{"compound": "Na2Al2Si3O10", "space_group": "C2", "method": "r2SCAN", "compression modulus [GPa]": 25}
{"compound": "YAl3C3", "space_group": "P6_3/mmc", "method": "r2SCAN", "compression modulus [GPa]": 168}
{"compound": "ordered Cd0.75Zn0.25O", "space_group": "Pmn2_1", "method": "r2SCAN", "compression modulus [GPa]": 116}
{"compound": "ZnIn2GeN4", "space_group": "Pmn2_1", "method": "r2SCAN", "compression modulus [GPa]": 154}